HSE06 gives Hg replacing Ga (HgGa) (next to 2 Al and 3 Ga) in LaGa6Al (P4/mmm) (1 out of 24) a substitution energy of 0.20 eV.
HSE06 gives a (100) slab of ScZr2In3 (Cmmm) (6.6 Å thick) a DOS within ~0.2 eV of E_F of 0.859 states/eV per atom.